{"compound": "Ca2GaZn7", "space_group": "P-4m2", "system": "Au_Zn defect (site 2 of 5), 14.3% Au", "method": "MGGAC", "electronic density of states near the Fermi level (within about 0.4 eV) [states/eV per atom]": 0.396}
{"compound": "AlGa2HfZn3", "space_group": "C2/m", "method": "HSE", "theoretical band gap [eV]": 0.00}
{"compound": "Fe5Pt3PdNi", "space_group": "P4mm", "system": "(110) surface, 7.5 Å film", "method": "r²SCAN", "E_surf [J/m²]": 2.21}
{"compound": "GaV2", "system": "(110)-oriented film, about 11 Å thick, with Al for the outermost Ga", "method": "GGA-PBEsol", "WF [eV]": 4.77}
{"compound": "CN2Zr6", "space_group": "P-31m", "system": "Vac_N^{0} defect, 27-atom cell, from the pure elements", "method": "HSE", "remark": "doubtful: it includes the strain energy of another functional's geometry", "formation enthalpy [eV]": 4.18}
{"compound": "CuInGa3", "space_group": "P21/m", "system": "(010) surface, 5.8 Å film", "method": "r2SCAN+SOC", "electronic density of states near the Fermi level (within about 0.2 eV) [states/eV per atom]": 0.364}
{"compound": "TaAl6", "space_group": "I4/mmm", "system": "(101) surface, 8.4 Å film", "method": "r²SCAN", "E_surf [J/m²]": 1.48}
{"compound": "BPd2", "space_group": "Pnnm", "method": "GGA-PBEsol", "enthalpy of formation [eV/atom]": -0.29}
{"compound": "Nb2WMo8", "space_group": "C2/m", "method": "MACE-MPA-0 (machine-learned potential)", "isotropic shear modulus μ (Hill approximation) [GPa]": 107.4, "aggregate Young's modulus Y (VRH) [GPa]": 287.8, "Poisson's ratio from the Hill-averaged bulk and shear moduli": 0.340, "longitudinal acoustic velocity (polycrystalline average) [km s⁻¹]": 6.458, "vt (polycrystal) [km s⁻¹]": 3.180, "Debye temperature from elastic wave velocities [K]": 420.4}
{"compound": "HfLa2MgO6", "space_group": "P2_1/c", "system": "N_O defect (site 3 of 3), 8.33% N", "method": "r²SCAN", "total magnetic moment per cell [Bohr magnetons]": 1, "maximum spin magnetic moment on a single atom [Bohr magnetons]": 0.693}
{"compound": "VSn2", "system": "(0001) film, about 7 Å thick, with Pb for the outermost Sn", "method": "LDA", "WF [eV]": 4.28}
{"compound": "Ni2PtF8", "space_group": "C2/m", "system": "(001) surface, 4.2 Å film", "method": "HSE", "remark": "not the ground state", "CBM depth below vacuum [eV]": 4.92}
{"compound": "Hf3Se10TiZr", "system": "Sb_Se defect (site 2 of 10) in a sheet, 1 in 20", "method": "r2SCAN+D3(BJ)-ATM", "theoretical gap between the highest occupied and lowest unoccupied levels [eV]": 0.000}
{"compound": "Cd4Se5TeZn2", "space_group": "Cm", "system": "Vac_Zn^{0} defect (next to 3 Se and 1 Te), 36-atom cell", "method": "r²SCAN", "remark": "doubtful: the moment doesn't fit the electron count, so bands are partly filled on this k-mesh", "total magnetic moment per cell [Bohr magnetons]": 1.135, "maximum spin magnetic moment on a single atom [Bohr magnetons]": 0.337}
{"compound": "CaIrP", "space_group": "P2_13", "system": "(001) slab, 12.3 Å film", "method": "HSE12s", "theoretical band gap [eV]": 0.00}
{"compound": "Pd7Sn", "space_group": "Fm-3m", "system": "In_Sn defect, 1 in 4", "method": "GGA-PBEsol", "substitutional energy [eV]": 0.32}